Sn3S4Te2 (P-3m1, #164)
functional: rVV10
cell volume per atom: 26.6 Å³/atom